* TmNiSb (space group F-43m), vacancy: Ni: two-component LDA, unrelaxed nickel vacancy positron lifetime 195 ps